Simulation summary

* MnCu3In4 (No. 139): PBEsol+SOC (remark: doubtful: the cell and its end members may not have kept one structure) mixing enthalpy with respect to P4/mmm MnIn and P4/mmm CuIn -33.55 meV per atom